HSE06 hybrid DFT predicts that Zn2CuAg (Imma) has a heat of formation of -0.03 eV atom⁻¹. PET-OMAD-S (machine-learned potential) predicts that Zn<sub>2</sub>ZrSc (#123) has a heat of formation of -0.35 eV atom⁻¹.